| Crystal | Space group | System | Theory | Remark | Result |
|---|---|---|---|---|---|
| anatase polymorph of TiO2 with 1 O-site vacancy and substitution of 2 Ti by Er per 16 formula units | - | lowest-energy configuration found, zero stress | HSE06 on r²SCAN+rVV10 geometries | the same calculation in r2SCAN+rVV10 missed its lab check; the rutile cell can't hold a distortion that may lower it; the anatase cell is probably only metastable; these methods wrongly put other TiO2 phases below rutile | energy relative to the rutile phase -78.5 meV per formula unit |
| reaction Ni(tmeda)Cl2(g) + 3/2 Si2H6(g) → NiSi2(s) + tmeda(g) + SiCl2(g) + 9/2 H2(g) | - | tmeda: tetramethylethylenediamine | ωB97M-V with measured sublimation enthalpies and rev-vdW-DF2's formation energy of the solid | this method missed its lab check | reaction enthalpy at 298 K -0.62 eV |
| amorphous In2O3 | - | O atom (bonded to 4 In; 2.22 Å from the defect) at interstitial H (charge -1; as a hydroxyl; nearest metals In at 2.5 Å, In at 2.5 Å, In at 2.6 Å, In at 2.8 Å and In at 2.8 Å) | DFT-r2SCAN | not checked against measurements; a learned potential made the glass; it may ionize in a larger cell; metals trap two of the electrons, and in HSE06 such forms are almost never as stable as charge +1; includes a lasting rearrangement of the glass; without the cell's charged background, about 0.2 eV higher per unit of positive charge; with the core hole its sign may differ | initial-state O 1s binding-energy shift (relative to its element's mean in the defect-free film) 0.14 eV; initial-state O 1s binding-energy shift (relative to the same atom without the defect) -0.11 eV |
| CCHCHCHC(ads) → CCHCHCC(ads) + H(ads) on RhAl(110) with mixed Al/Rh termination | - | - | RPBE//rev-vdW-DF2 | - | activation barrier from the adsorbed reactant 1.94 eV |
| AlN | - | Fe on the Al site, neutral defect with 5 unpaired electrons, directionally averaged | HSE06 (partly with r²SCAN force constants) + T-matrix and Boltzmann transport | the same calculation in r2SCAN missed its lab check; leaves out scattering by the defect's spin or reorientation | lattice thermal conductivity at 300 K (1e17 defects/cm³) 340 W/(m K); lattice thermal conductivity at 300 K (1e18 defects/cm³) 336 W/(m K); lattice thermal conductivity at 300 K (1e19 defects/cm³) 305 W/(m K); lattice thermal conductivity at 300 K (1e20 defects/cm³) 200 W/(m K); lattice thermal conductivity at 300 K (1e21 defects/cm³) 84.3 W/(m K) |
| clean RuAl(110) slab | - | F atom (bonded to 2 Al of the surface) of reacted SF6 (split into F3S (on Ru), 2 × F (on Al and Ru) and F (on Al)), surface coverage 1.00 nm⁻² | RPBE ΔSCF on r²SCAN+rVV10 geometries | not checked against measurements; other products may be lower | core-level F 1s binding-energy shift (relative to F bonded to S in gaseous SF6, after adding the adsorbate-free surface's work function) -5.31 eV |
| amorphous SiOₓ with x = 1.75 (modelled as Si40O70) | - | reaction Si-Si + H2O → Si-OH + H-Si of one molecule with one Si-Si bond, at one 2.32 Å bond picked for a low transition state and as typical, with the attacked Si bonded to 3 O and 1 Si, and the leaving Si to 3 O and 1 Si at angles of 103°, 111° and 119° to the bond | r²SCAN on r²SCAN+rVV10 geometries | not checked against measurements; the glass is a bond-switching model | energy of the molecule beside the bond before it reacts (relative to the free gas and the empty glass) -0.33 eV |
| bare Cu(111) | - | ordered monolayer of the phosphonic acid C4H11O3P (R-PO(OH)2 → RPO3H* + ½ H2, R = butyl), 5.21 molecules per nm², 2 per cell | r²SCAN+rVV10 on rev-vdW-DF2 geometries | this kind of calculation missed its lab check; such changes were mostly too negative | change in work function on coating -1.14 eV |
| O2* dissociation to 2 O* on acac/Ir(111) at 1.9 acac/nm² | - | 1.61 nm² cell, acac: acetylacetonate | harmonic transition-state theory on RPBE//rev-vdW-DF2 | an adsorbed state may be short-lived; the barrier may be too high, as the path starts above the reactants' lowest state | log10 of the forward rate constant in s⁻¹ (200 °C) 13.0; log10 of the forward rate constant in s⁻¹ (300 °C) 13.1; log10 of the forward rate constant in s⁻¹ (400 °C) 13.1 |
| porous organosilicate glass (SiCOH) with a CH3:Si ratio of 2:3 (Si27C18O45H54 model) | - | one HCl molecule | transition-state theory on r²SCAN+rVV10 | not checked against measurements; the glass is a bond-switching model; may hold only below about 10^5 Pa; uncertain by an order of magnitude or more; a real film may be far more permeable; in some cells a lower path may be missing, or the top is approximate, as no saddle converged, or the gas only turns or shifts at the saddle | log10 of the permeability in mol/(m s Pa) (dilute gas, 25 °C, median over 5 cells) -10.3 |
| first transition state in the aqueous cleavage of the Si-O bond of Si(OSiH3)3-OH (a cluster model of SiO2) by H2O2 (keeping its O-O bond) | - | 3 further explicit waters, etchant at 1 mol/L, associative path; at this point: Si-O forms and 3 H transfers | ωB97M-V/SMD//B3LYP-D4 | - | Si-O Wiberg bond order (bond to the leaving group) 0.68; intrinsic atomic orbital charge on the central Si 1.85 e; intrinsic atomic orbital charge on the leaving O -0.86 e; Si-O Wiberg bond order (forming bond) 0.46 |
| a-InGaZnO (In:Ga:Zn = 1:3:2) | - | Ga atom (bonded to 4 O; to 5 O without the defect; 2.17 Å from the defect) at an O vacancy (charge +2; the missing O was bonded to 1 In and 3 Ga; nearest metals Ga at 2.2 Å, In at 2.3 Å, Ga at 2.5 Å, Ga at 2.6 Å and Ga at 3.0 Å) | DFT-r2SCAN | not checked against measurements; a learned potential made the glass; without the cell's charged background, about 0.2 eV higher per unit of positive charge; with the core hole its sign may differ | initial-state Ga 1s binding-energy shift (relative to its element's mean in the defect-free film) 0.51 eV; initial-state Ga 1s binding-energy shift (relative to the same atom without the defect) 0.31 eV |
| gas-phase reaction CH3CN → CH2CN + H | - | - | ωB97M-V//PBE0-D3(BJ) in PySCF | - | reaction enthalpy at 298 K 401.6 kJ/mol |
| (100)-(2×1) Si0.5Ge0.5 with a single Cl on each dimer atom, after trading 3.3 Cl per nm² for F | - | 1.23 nm² surface cell | RPBE//r²SCAN+rVV10 | one random arrangement of the alloy; r2SCAN+rVV10 missed its lab check on level shifts | shift of the vacuum level from the unmodified surface (against the potential deep in the slab) 0.29 eV |
| a 6-atom Au cluster on bare cubic TaN(100), distorted | - | lowest form found, unreacted with the surface | DFT-PBEsol | the same calculation in r2SCAN+rVV10 missed its lab check; the thin slab's layers came apart, and that gain counts as binding; a soft, vacancy-free slab, unlike the real crystal | binding energy per atom against isolated adatoms (positive if bound) 0.34 eV; energy per atom relative to the bulk metal 0.32 eV; binding energy per atom against free atoms (positive if bound) 3.41 eV; energy to split into adsorbed clusters of 3 and 3 atoms 0.65 eV |
| Au2Sr | Imma, No. 74 | r2SCAN-relaxed structure, a < b < c | PBEsol + Boltzmann transport with a constant mean free path | the same calculation in r2SCAN missed its lab check | apparent carrier density from the size of the mean Hall coefficient at 295 K 1.97 ×10²² cm⁻³; Hall mobility at 295 K per nm of mean free path 1.67 cm²/(V s) |
| reaction Ti(HN(CH3)2)(N(CH3)2)(NH2)* → Ti(N(CH3)2)(NH2)* + HN(CH3)2* on N/Ti-terminated TiN(100) | - | - | harmonic transition-state theory on optB88-vdW//rev-vdW-DF2 | the same calculation in rev-vdW-DF2 missed its lab check on barriers | log10 of the forward rate constant in s⁻¹ (200 °C) 7.9; log10 of the forward rate constant in s⁻¹ (300 °C) 9.0; log10 of the forward rate constant in s⁻¹ (400 °C) 9.7; log10 of the backward rate constant in s⁻¹ (300 °C, per site at unit coverages) 8.1 |
| zinc-blende CdTe | F-43m | interstitial H, charge -1, C2v symmetry, atom: the defect's H, with 2 Cd as neighbours | DFT-r2SCAN | - | bond angle Cd-H-Cd 117 degrees |
| bare (-111) surface of monoclinic ZrO2 | - | C atom (in C5HF6O2; bonded to H and 2 C) of reacted hexafluoroacetylacetone (enol) (split into C5HF6O2 (on Zr) and H (on O)), surface coverage 0.75 nm⁻² | r²SCAN+rVV10 | other products may be lower | bond length C-H 1.08 Å; shortest bond length C-C 1.39 Å; longest bond length C-C 1.40 Å; height above the adsorbate-free surface's top heavy atom 2.5 Å |
| gaseous TaFCl2 | - | name: dichlorofluorotantalum | binary-encounter-Bethe (BEB) theory on Hartree-Fock orbitals with an ωB97M-V threshold | not checked against measurements; Hartree-Fock's electronic state may differ from DFT's; a ground state's spin is unsure; spin-contaminated | total electron-impact ionization cross section at 8 eV 0.00239 Å²; total electron-impact ionization cross section at 10 eV 0.445 Å²; total electron-impact ionization cross section at 12 eV 0.860 Å²; total electron-impact ionization cross section at 15 eV 1.83 Å²; total electron-impact ionization cross section at 20 eV 4.40 Å²; total electron-impact ionization cross section at 30 eV 7.89 Å² |
| H-terminated Si(100)-(2×1) (one H per dimer atom) | - | band of the scissor of CH2 bonded to C and Si (one mode per cell) at the reacting site after the step Si-H* + Si(nPr)(OMe)3 → Si-Si(nPr)(OMe)2* + MeOH, cell area 1.2 nm² | DFT-PBEsol | not checked against measurements; the product may have lower forms | infrared intensity (per cell, field normal to the surface) 2.5 km/mol |
| a Ge dangling bond (backed by two Ge and one O) near the interface of Al2O3 on Ge(001) | - | 0.9 Å into the Ge from interface 1, the upper (001) face of Ge against Al2O3, total charge 0, reaction: Ge• + H2 → Ge-H + H | HISS | one path at one site in one model; the released atom ends up bonded, not free; not checked against measurements | energy of the initial state relative to the neutral dangling bond alone and H2 in the gas 0.09 eV; energy of the transition state relative to the neutral dangling bond alone and H2 in the gas 0.92 eV; reaction energy from separated reactants to separated products 1.32 eV |
| amorphous Al2O3 with 7.2 OH/nm² | - | reaction C2H5S2* + H* → ethanedithiol at a full inhibitor layer of 1,2-ethanedithiol (bound by ethanedithiol + OH* → C2H5S2* + H2O; 2.7 per nm²), 1.11 nm² supercell | r²SCAN+rVV10 | one patch of a glass that a learned potential made; the reference surface relaxed to a lower form; the slab has a lower form | H-S distance at the transition state (a bond that the reaction forms) 1.58 Å; O-H distance at the transition state (a bond that the reaction breaks) 1.27 Å; S-Al distance at the transition state (a bond that the reaction breaks, shorter of two) 2.61 Å; S-Al distance at the transition state (a bond that the reaction breaks, longer of two) 2.83 Å; lower bound on the transition state's imaginary frequency 737 cm-1; zero-point correction to the activation barrier -0.15 eV |
| a Si vacancy with added H near the interface of SiO2 on the polar faces of 4H-SiC | - | 3.2 Å into the 4H-SiC from interface 1, the Si face, (0001), of 4H-SiC against SiO2 | DFT-HSE06 | one site in one model; not checked against measurements | binding energy (positive if bound) relative to a free H atom (charge -1 before and after) 4.24 eV; binding energy (positive if bound) relative to a free H atom (charge -2 before and after) 4.30 eV; binding energy (positive if bound) relative to a free H atom (charge -3 before and after) 4.40 eV; binding energy (positive if bound) relative to a free H atom (Fermi level at the CBM of 4H-SiC) 4.40 eV |
| aqueous cleavage of the B-O bond of B(OH)2-OSi(OH)3 (a cluster model of borosilicate glass) by two HF | - | 1 M pre-complexed etchant, +3 explicit H2O, associative route | ωB97M-V/SMD//B3LYP-D4 | this method missed its lab check | Gibbs energy barrier at 25 °C (largest rise from the reactants or any minimum reached first) 47.6 kJ/mol; log10 of the Eyring rate per bond in s⁻¹ (25 °C, 1 mol/L of preassociated etchant) 4.5 |
| bare r-TiO2(110) (r = rutile) | - | reaction Ti* + Hacnac(g) → Ti(acnac)* + H* (on O) (acnac = 4-iminopent-2-en-2-olate) at a top Ti atom (originally bonded to 5 O), 1.15 nm² surface cell | ωB97M-V//r²SCAN+rVV10 | not checked against measurements; a state may be metastable; sensitive to the slab's thickness | reaction energy of the ligand's uptake -2.00 eV |
| amorphous In-Ga-Zn oxide (In:Ga:Zn = 3:1:2) | - | O atom (bonded to 1 In, 1 Ga and 2 Zn; 3.94 Å from the defect) at interstitial H (charge -1; as H on metal; nearest metals Zn at 1.8 Å, In at 1.9 Å, Zn at 2.5 Å, In at 2.7 Å and Ga at 3.3 Å) | HSE06 on r²SCAN geometries | such values missed their lab check; a learned potential made the glass; usually not the lowest form at this charge; includes a lasting rearrangement of the glass; the sign means little, as η is near 1 | quadrupole coupling C_Q of ¹⁷O -2.12 MHz |
| gaseous MoSF2 | - | name: difluorosulfidomolybdenum | ωB97M-V//ωB97X-D3(BJ) | - | ground-state spin multiplicity 3 |
| ZnTe | - | interstitial C, atoms exchanged with reservoirs of the pure elements | rev-vdW-DF2 with HSE06 band edges | a lower state may be missing; not checked against measurements | formation energy with Fermi level in mid gap 5.34 eV; most stable charge with Fermi level in mid gap -1 e |
| reaction MoCp(CO)2(NO)* → MoCp(CO)(NO)* + CO* on Mo(321) precovered with 1.8 (Cp) per nm² | - | surface cell area 1.67 nm² | r²SCAN+rVV10//rev-vdW-DF2 | the same calculation in rev-vdW-DF2 missed its lab check on clean surfaces' barriers; an adsorbed state may be short-lived | activation barrier from the adsorbed reactant 0.43 eV |
| Sn2Al2Ba3 | Immm, No. 71 | r2SCAN-relaxed structure, a < b < c | DFT-HSE06 | - | ballistic conductance per area (across the (001) plane) 0.0446 ×10¹⁵ S/m²; ballistic conductance per area (across the (100) plane) 0.187 ×10¹⁵ S/m²; ballistic conductance per area (across the (010) plane) 0.149 ×10¹⁵ S/m²; ballistic conductance per area (across the (110) plane) 0.181 ×10¹⁵ S/m²; ballistic conductance per area (across the (101) plane) 0.183 ×10¹⁵ S/m²; ballistic conductance per area (across the (011) plane) 0.145 ×10¹⁵ S/m² |
| gas-phase reaction GaMe2(NMe2) → GaMe(NMe2) + Me | - | - | ωB97M(2)//PBE0-D3(BJ) | not checked against measurements | bond dissociation enthalpy at 298 K 326.0 kJ/mol |